Computed values

We ran transition-state theory on r2SCAN+rVV10 (no better than guessing on published processes) on the initial uptake of bis(tert-butylimido)bis(dimethylamido)molybdenum after the inhibitor aniline (100 Pa; a full layer wherever it stays) on bare W(110) versus amorphous Si3N4 with 4.3 NH2 and 4.3 NH per nm² (precursor at 10 Pa) (remark: this method missed its lab check on sticking probabilities; first steps on ideal surfaces, not a film's selectivity; one patch of a glass that a learned potential made; the slab has a lower form; this approach missed its lab check on selectivity; uptake on W(110) is rough) and found that its log10 of the uptake rate ratio of W(110) to Si₃N₄ at 150 °C is 3.4, its log10 of the uptake rate ratio of W(110) to Si₃N₄ at 250 °C is 2.5 and its log10 of the uptake rate ratio of W(110) to Si₃N₄ at 350 °C is 1.9.